First-principles data

Crystal & Space group & Case & Functional & Result \\
\hline
cubic Ru$_{2}$Y$_{2}$O$_{7}$ & #227 & - & r²SCAN & formation energy -2.46 eV per atom \\
tetragonal CuBiOS & #129 & (101)-oriented surface & r2SCAN+rVV10 & surface energy 0.76 J/m² \\